Calculated properties

With rev-vdW-DF2, we obtain for the reaction Co(NO)* → Co* + NO* on Co(0001) a transition-state Co–O bond length for the bond being broken of 2.67 angstrom, an imaginary frequency of the transition state (magnitude, rigid slab) of 70 cm^-1, a Q_ads^TS (Bader, net) of -0.55 e and a zero-point energy correction to the forward activation energy of -0.01 eV.